Within r2SCAN+rVV10 with PBEsol's Born charges and ε∞, a (001) superlattice composed of the perovskites SrTiO3 and LaAlO3 (2 and 2 cation planes in turn, stress-free, space group P4bm, pseudocubic axes a ≤ b, single domain at 0 K and fixed strain) (remark: this method missed its lab check; omits the quantum motion that keeps real SrTiO3 non-polar) is found to have a relative permittivity perpendicular to the layers, evaluated between ±1 MV/cm of 30.4, a polarization induced by 1 MV/cm (normal to the layers, in the stiffer sense) of 2.58 μC/cm², an energy density stored at 1 MV/cm (normal to the layers, in the stiffer sense) of 1.28 J/cm³, a polarization induced by 1 MV/cm (normal to the layers, in the softer sense) of 2.63 μC/cm² and an energy density stored at 1 MV/cm (normal to the layers, in the softer sense) of 1.33 J/cm³.